DFT results

Task: estimate the r2SCAN+rVV10 result for Si3As4O12 [#1].
Answer: ρ 3.52 g/cm³ and formation energy ΔE_cp relative to the most competing phases 36 meV per atom

Task: estimate the r²SCAN result for Hf5AlN8 [#216].
Answer: ρ 9.61 g/cm³, formation energy ΔE_cp relative to the most competing phases 185 meV per atom, cohesive energy 6.88 eV atom⁻¹ and DOS at the Fermi level 0.39 per eV per atom

Task: estimate the r2SCAN+rVV10 result for Mo2O5F2 [#8].
Answer: ρ 4.26 g/cm³, formation energy ΔE_cp relative to the most competing phases 58 meV per atom and cohesive energy 5.35 eV atom⁻¹

Q: What does r²SCAN give for AlNiYSi [#63]?
A: The ρ is 4.91 g/cm³, the formation energy ΔE_cp relative to the most competing phases is 18 meV per atom, the cohesive energy is 5.03 eV atom⁻¹ and the DOS at the Fermi level is 0.52 per eV per atom.

Task: estimate the r2SCAN+U result for wolframite-type nickel(II) molybdate [#13].
Answer: ρ 5.69 g/cm³ and formation energy ΔE_cp relative to the most competing phases -65 meV per atom

Task: estimate the r²SCAN result for Pd3ZnO7 [#148].
Answer: ρ 6.42 g/cm³, formation energy ΔE_cp relative to the most competing phases 37 meV per atom and cohesive energy 3.73 eV atom⁻¹

Task: estimate the r2SCAN+rVV10 result for Au2Pd7Lu3 [#123].
Answer: ρ 13.80 g/cm³, formation energy ΔE_cp relative to the most competing phases 2 meV per atom, cohesive energy 5.33 eV atom⁻¹ and DOS at the Fermi level 0.13 per eV per atom

Q: What does r2SCAN+rVV10 give for PbPoS3 [#161]?
A: The ρ is 6.03 g/cm³ and the cohesive energy is 3.20 eV atom⁻¹.

Task: estimate the r²SCAN result for InKAs4 [#43].
Answer: ρ 4.66 g/cm³, formation energy ΔE_cp relative to the most competing phases 115 meV per atom and cohesive energy 2.73 eV atom⁻¹

Task: estimate the r2SCAN+rVV10 result for SiNF7 [R3m].
Answer: ρ 2.04 g/cm³, formation energy ΔE_cp relative to the most competing phases 28 meV per atom and cohesive energy 3.84 eV atom⁻¹

Task: estimate the r2SCAN+rVV10 result for Al2Be3GeSe4 [#5].
Answer: ρ 4.00 g/cm³, formation energy ΔE_cp relative to the most competing phases 100 meV per atom and cohesive energy 4.04 eV atom⁻¹

Task: estimate the r2SCAN+rVV10 result for scandium orthoaluminate [#12].
Answer: ρ 3.57 g/cm³, formation energy ΔE_cp relative to the most competing phases 40 meV per atom and cohesive energy 6.90 eV atom⁻¹
As measured, ScAlO3 (perovskite, Pnma) has a density of 4.28 g/cm³.